We ran DFT-HSE06 on the magnesium zinc selenide MgZnSe2 in #156 (+2.4% biaxial strain in the (0001) plane) and found that its theoretical smallest valence-to-conduction band gap at the same k-point is 2.368 eV.